When Fe (110) in contact with Y2SiO5 (−111) (X2 oxyorthosilicate type) is calculated with r2SCAN+rVV10 (remark: this method failed a lab check: a work of adhesion's change between two substrates), the interface separation energy is 1.39 J m-2, the adhesion energy Wad (capped at twice the metal's surface energy) is 1.39 J m-2 and the contact angle (CA) is 121 deg.

We ran r2SCAN+rVV10 on the TiAl (101)/CuAu3 (111) interface and found that its work of separation per unit area is 3.50 J m-2, its minimum distance across the interface d_min is 2.68 Å and its work function of the film minus that of the substrate is -0.748 eV.

When the monoclinic BiVO4 (010)/K2S3 (010) interface is calculated with r2SCAN+rVV10, the work of separation per unit area is 0.610 J m-2, the minimum distance across the interface d_min is 2.63 Å and the interface dipole potential step ΔV is 0.908 eV.

We ran r2SCAN+rVV10 on the BaS (100)/Mg2Si (110) interface and found that its work of separation per unit area is 0.554 J m-2, its minimum distance across the interface d_min is 2.55 Å and its interface dipole potential step ΔV is -1.60 eV.

When Fm-3m LiCl(100) on I4/mmm Na4OI2(001) is calculated with r2SCAN+rVV10, the work of separation per unit area is 0.170 J m-2, the minimum distance across the interface d_min is 3.23 Å and the interface dipole potential step ΔV is -0.185 eV.

When the Li2Te (110)/Li2AgSb (110) interface is calculated with r2SCAN+rVV10, the work of separation per unit area is 0.944 J m-2, the minimum distance across the interface d_min is 2.80 Å and the interface dipole potential step ΔV is -0.796 eV.

We ran r2SCAN+rVV10 on the Au (111)/Mo2C (010) interface and found that its work of separation per unit area is 3.17 J m-2, its minimum distance across the interface d_min is 2.21 Å and its work function of the film minus that of the substrate is 0.770 eV.

We ran r2SCAN+rVV10 on Fm-3m Co2FeAl(100) on I-42d CuAlTe2(001) (remark: this method failed a lab check: work of separation) and found that its work of separation per unit area is 2.15 J m-2.

We ran r2SCAN+rVV10 on the TiN (100)/PrOBr (001) interface (remark: this method failed a lab check: work of separation) and found that its work of separation per unit area is 0.438 J m-2.

We ran r2SCAN+rVV10 on the BaAg5 (11-21)/SrO (100) interface (remark: this method failed a lab check: work of separation) and found that its work of separation per unit area is 0.770 J m-2.

We ran r2SCAN+rVV10 on the RuO2 (110)/Mo (100) interface and found that its work of separation per unit area is 5.23 J m-2, its minimum distance across the interface d_min is 2.01 Å and its work function of the film minus that of the substrate is 1.60 eV.

When P-3m1 HfSe2(0001) on Ama2 Sr2SnS4(010) is calculated with r2SCAN+rVV10, the work of separation per unit area is 0.264 J m-2, the minimum distance across the interface d_min is 3.21 Å and the interface dipole potential step ΔV is 0.289 eV.

When Cmcm ScGe(111) on Pnma NiGe(101), fit 2 is calculated with r2SCAN+rVV10, the work of separation per unit area is 2.44 J m-2, the minimum distance across the interface d_min is 2.27 Å and the work function of the film minus that of the substrate is -0.530 eV.

When Fm-3m Pt(110) on Fd-3m La2Hf2O7(110) is calculated with r2SCAN+rVV10 (remark: this method failed a lab check: work of separation), the work of separation per unit area is 1.25 J m-2.

We ran r2SCAN+rVV10 on the Dy (10-11)/CaF2 (111) interface (remark: this method failed a lab check: work of separation) and found that its work of separation per unit area is 0.871 J m-2.

When P63mc CdS(11-20) on F-43m BeSe(110) is calculated with r2SCAN+rVV10, the work of separation per unit area is 0.236 J m-2, the minimum distance across the interface d_min is 2.19 Å and the interface dipole potential step ΔV is -0.428 eV.